Within PBEsol, Fe3Al2 [I4] is found to have a K0 of 137 GPa.

the MgNiCr4S8 (110) surface [I-4m2] was studied in r2SCAN, where its E_surf equals 0.72 J/m².